r2SCAN run on am-InGaZnO4, O atom (bonded to 2 In and 1 Ga; 2.47 Å from the defect) at interstitial H (charge +1; as a hydroxyl; nearest metals Ga at 2.4 Å, Ga at 2.6 Å, In at 2.7 Å, In at 2.8 Å and In at 2.8 Å) (remark: such values missed their lab check; a learned potential made the glass) finished: nuclear quadrupole coupling constant C_Q of ¹⁷O = 5.55 MHz, η_Q = 0.16